{"formula": "gaseous Be(OH)", "case": "name: hydroxoberyllium", "xc": "CCSD(T)//ωB97X-D3(BJ)", "remark": "not checked against measurements", "vertical ionization energy [eV]": 8.38, "ionization energy (adiabatic) [eV]": 8.20, "electron affinity (vertical) [eV]": 0.77, "adiabatic electron affinity (EA_a) [eV]": 0.85, "VDE of the anion [eV]": 0.94}
{"formula": "dissociative electron ionisation of an isolated TiCl(NH2)3 molecule into TiCl(NH2)2⁺, neutral NH2 and 2 outgoing electrons", "xc": "r2SCAN-D4//ωB97X-D3(BJ)", "remark": "not checked against measurements", "thermodynamic threshold energy at 0 K [eV]": 10.62}
{"formula": "Sb_1 on bare monoclinic HfO2(-111)", "case": "unreacted adsorbed state", "xc": "rev-vdW-DF2", "remark": "the same calculation in r2SCAN+rVV10 missed its lab check", "binding energy relative to the free atom (positive = bound) [eV]": 1.24}
{"formula": "amorphous In-Ga-Zn-O (In:Ga:Zn = 1:3:2)", "case": "Ga atom (bonded to 4 O at 1.81 to 1.92 Å), quenched sample no. 7, free of defects", "xc": "HSE06 on r2SCAN geometries", "remark": "such values missed their lab check; a learned potential made the glass", "⁷¹Ga quadrupolar coupling constant C_Q [MHz]": 20.2}